1. Tl2MnSnCl6 (space group R-3), (11-20) surface, 3.7 Å film: DFT-HSE06 (remark: not the ground state) valence band maximum below the vacuum level 6.2 eV